Simulation summary

WMoS2SeTe in P3m1 | r2SCAN+rVV10 | calculated E_LUMO − E_HOMO: 0.000 eV
NaInGe in F-43m, substitutional Hg impurity at the Na site, 1 in 8 | SevenNet-0 (machine-learned potential) | substitution energy: 0.69 eV
Fe11CoB4 in Pm | GGA-PBEsol | near-Fermi-level density of states (DOS, window half-width ≈ 0.4 eV): 0.987 states/eV per atom | spin polarisation in the vicinity of the Fermi level: -6.20 % | max. atomic spin moment ms: 2.179 μ_B | mixing enthalpy with respect to Pnma Fe3B and Pnma Co3B: 3.252 meV atom⁻¹
Ge7S3Se4 in Cm, neutral H interstitial, 42-atom cell | GGA-PBEsol | calculated E_LUMO − E_HOMO: 0.000 eV
RbLiCd3O4 in Cm, neutral O vacancy (site 1 of 4), 27-atom cell | DD-PBE0 | calculated max. energy gap near EF: 2.548 eV | calculated E_LUMO − E_HOMO: 2.548 eV
Mg5ZnGa6 in Immm, (001)-oriented surface, 12.7 Å film | r²SCAN (remark: doubtful) | electron work function: 3.83 eV
ZnBi2MnO6 in R3 | TASK | max. atomic spin moment ms: 3.069 μ_B
Ca3MgN in Pm-3m | TM | near-Fermi-level density of states (DOS, window half-width ≈ 0.4 eV): 0.688 states/eV per atom
BaPdInSn2 in I4mm | GGA-PBEsol (remark: without LO-TO splitting) | highest phonon wavenumber at q = 0 (without LO–TO splitting): 179 cm-1
Cs2AgNbS4 in Fddd | GGA-PBEsol | me*: 4.15 m0
Pt3Ni5 in P4/mmm, (110) surface, 5.6 Å film | HSE (remark: doubtful) | electron work function: 4.73 eV
Rb2Cd2SSe2 in C2/m, neutral S antisite on the Se site, 28-atom cell, from the pure elements | HSE (remark: doubtful: it includes the strain energy of another functional's geometry) | formation enthalpy: 0.14 eV
In3GaPSb3 in P1, neutral Ga antisite on the Sb site (next to 4 In), 32-atom cell, from the pure elements | r²SCAN | formation enthalpy: 1.53 eV
Hf2PtSe4Te2 in Cm | optB88-vdW (remark: doubtful: the gap is so narrow that the bands may be inverted) | orientationally averaged effective hole mass (harmonic average): 0.252 m0
aluminum oxide in Pbcn, substitutional Au impurity at the Al site, 1 in 16 | GGA-PBEsol | substitution energy: 9.80 eV
Cd3HgS3Se in Cm | r2SCAN+D4 (remark: doubtful: it includes the strain energy of another functional's geometry) | formation energy: -0.68 eV atom⁻¹